With DFT-r2SCAN, we obtain for Ca1 La3 S4 in Cmmm, no. 65 (remark: metallic, and in good metals electrons carry most of the heat) a B/G of 1.79, a longitudinal acoustic velocity of 5.28 km s⁻¹, a S-wave velocity VS of 2.99 km s⁻¹, a mean sound velocity vm of 3.32 km s⁻¹, a Debye temperature (ΘD) of 338 K and a glass limit of κ_lat of 0.73 W/(m·K).
With DFT-r2SCAN, we obtain for AgAu6Zn5 in Cmmm a Fermi-level DOS including spin-orbit effects of 0.23 per eV per atom.
Calculations on Al3 Ca2 Ru1 in R-3m, no. 166 with DFT-r2SCAN yield an E_f of -0.38 eV/atom.
Calculations on I4 Mg1 Ti1 in P2/m, no. 10 with DFT-HSE06 yield a calculated band gap of 2.51 eV.
Calculations on N1 O2 Sc8 in P-3m1, no. 164 with DFT-r2SCAN yield an elastic tensor component C11 of 144 GPa, an elastic tensor component C12 of 85.9 GPa, an elastic tensor component C13 of 44.5 GPa, an elastic tensor component C33 of 98.0 GPa, an elastic tensor component C44 of 48.1 GPa and an elastic tensor component C14 of -5.5 GPa.
Calculations on Ge1 Hf1 Os1 in P-62m, no. 189 with DFT-r2SCAN yield a mean net atomic charge of Hf from Bader analysis of 1.72 e, a mean net atomic charge of Os from Bader analysis of -1.09 e and a mean net atomic charge of Ge from Bader analysis of -0.64 e.
With r²SCAN+U, we obtain for BaAcMnO4 in I4mm a C_abs/V of a small sphere in water (400–700 nm) of 3.8 μm²/μm³ and a C_abs/V of a small sphere in water (700–1350 nm) of 15 μm²/μm³.
With DFT-r2SCAN, we obtain for Y3Ni4Zn7 in C2/m a R(450 nm) of 60 %, a R(550 nm) of 59 %, a R(633 nm) of 61 % and a R(650 nm) of 62 %.
With DFT-r2SCAN, we obtain for Ca1 Hf4 Rh5 in P4/mmm, no. 123 a C_abs/V of a small sphere in water (400–700 nm) of 19 μm²/μm³ and a C_abs/V of a small sphere in water (700–1350 nm) of 7.3 μm²/μm³.
Calculations on Ba1 Mg5 Zn2 in Immm, no. 71 with DFT-r2SCAN yield a C_abs/V of a small sphere in water (400–700 nm) of 17 μm²/μm³ and a C_abs/V of a small sphere in water (700–1350 nm) of 4.3 μm²/μm³.
Calculations on F7 Hf1 In3 in Cm, no. 8 with DFT-r2SCAN yield an E_above_hull of 56 meV atom⁻¹, an atomization energy per atom of 4.61 eV/atom, a volumetric mass density of 4.97 g cm⁻³ and an E_form (SOC) of -2.816 eV/atom.
With r²SCAN+U, we obtain for Ra2LaWO6 in R-3m a nearest-neighbour W–O distance of 1.99 Å, a nearest-neighbour La–O distance of 2.38 Å and a nearest-neighbour Ra–O distance of 3.07 Å.
With DFT-r2SCAN, we obtain for In6 Rh1 in P4/mmm, no. 123 an E_f of -0.14 eV/atom.
With DFT-r2SCAN, we obtain for Cu1 Gd1 Pb1 S3 in Cmcm, no. 63 a hole effective mass along [100] of 1.5 m_e, a hole eff. mass (b direction) of 1.7 m_e and a mh* (∥ c) of 6.0 m_e.
With DFT-r2SCAN, we obtain for P1 Sc1 Ti1 in P4/nmm, no. 129 an abs(CQ) for Ti of 5.74 MHz, a highest-frequency Ti NQR line of 1.23 MHz and a Vzz(P) of 0.02 ×10²¹ V/m².
With DFT-r2SCAN, we obtain for In1 Mg2 Sn2 Sr1 in P-3m1, no. 164 a mean atoms-in-molecules (AIM) basin volume for Sr of 21.8 Å3, a mean atoms-in-molecules (AIM) basin volume for Mg of 8.2 Å3, a mean atoms-in-molecules (AIM) basin volume for In of 30.4 Å3 and a mean atoms-in-molecules (AIM) basin volume for Sn of 48.0 Å3.
With DFT-r2SCAN, we obtain for Ca1 Co1 Ga2 Zn1 in P4/mmm, no. 123 an E_f of -0.26 eV/atom.
With DFT-r2SCAN, we obtain for MgGaN in P4/nmm a density of states at the Fermi level of 0.086 per eV per atom.
Calculations on Ba1 Pt4 Si12 in Im-3, no. 204 with DFT-r2SCAN yield an interband contribution to ε2 at 3 eV of 14 and an interband contribution to ε2 at 5 eV of 8.6.
Calculations on Ag1 Rb1 Te1 in Pmma, no. 51 with r²SCAN+rVV10 shifted to the HSE06 gap yield a calculated absorption onset relative to the band gap of 0.65 eV, a lowest photon energy with direct absorption coefficient α_dir ≥ 10 μm⁻¹ of 2.76 eV, a 589 nm absorption coefficient due to k-conserving transitions of 0.017 per μm and a theoretical maximum power conversion efficiency of a 0.5 μm thick solar cell from direct absorption of 8.4 %.
Calculations on SrMg2Sn2O7 in I4/mmm with DFT-r2SCAN yield an electron eff. mass (ab plane) of 0.30 m_e and a me*[001] of 0.42 m_e.
Calculations on Mg2NbMoO6 in R3 with r²SCAN+U yield an E_above_hull of 30 meV atom⁻¹ and a volumetric mass density of 4.99 g cm⁻³.
With DFT-HSE06, we obtain for C8H14ClGaN6S2 in P-1, no. 2 a calculated smallest valence-to-conduction band separation at the same k-point of 2.32 eV and a calculated SOC-corrected band gap of 2.27 eV.
With r²SCAN+rVV10 shifted to the HSE06 gap, we obtain for KHgRuBr6 in P312 a real part of the refractive index at 589 nm with the electric field perpendicular to c of 2.29 and a refractive index for 589 nm light polarised parallel to the c-axis of 2.05.
With DFT-r2SCAN, we obtain for S4 Sb1 Y5 in Immm, no. 71 a reflectance dip wavelength of 480 nm and a reflectivity at the dip wavelength of 14 %.
Calculations on Al1 Br1 Cl3 Cu1 in P1, no. 1 with r²SCAN+rVV10 shifted to the HSE06 gap yield a principal refractive index at 589 nm (32° from b) of 1.78, a n(589 nm) at 22° from the a axis of 1.79 and a principal refractive index at 589 nm (61° from b) of 1.81.
With DFT-r2SCAN, we obtain for Fe1 Hf1 Nb2 in Cmcm, no. 63 (remark: metallic, and in good metals electrons carry most of the heat) a B/G of 3.23, a longitudinal acoustic velocity of 4.64 km s⁻¹, a S-wave velocity VS of 2.17 km s⁻¹, a mean sound velocity vm of 2.44 km s⁻¹, a Debye temperature (ΘD) of 281 K and a glass limit of κ_lat of 0.75 W/(m·K).
Calculations on Al1 Cs1 F6 Rb1 in P3m1, no. 156 with DFT-r2SCAN yield an Al 3p contribution to N(EF) in states per eV per Al atom of 0.001 and a F 2p contribution to N(EF) in states per eV per F atom of 1.71.
With DFT-r2SCAN, we obtain for Mo1 Ni9 Sc2 in P4/mmm, no. 123 a L* of 85, a CIE 1976 a* coordinate of -3, a b* (CIELAB color) of 2 and a C* value in CIELAB color space of 4.
Calculations on C6H8CdN10S2 in P21/c, no. 14 with r²SCAN+rVV10 yield an elastic tensor component C46 of -2.6 GPa.
With r²SCAN shifted to the HSE06 gap + SOC, we obtain for YbHAt in P4/nmm a calculated absorption onset relative to the band gap of 0.15 eV, a lowest photon energy with direct absorption coefficient α_dir ≥ 10 μm⁻¹ of 2.25 eV, a 589 nm absorption coefficient due to k-conserving transitions of 3.1 per μm and a theoretical maximum power conversion efficiency of a 0.5 μm thick solar cell from direct absorption of 19.9 %.
With r²SCAN+rVV10, we obtain for Ac1 Cs2 S4 Y1 in P2/m, no. 10 an E_f of -2.16 eV/atom.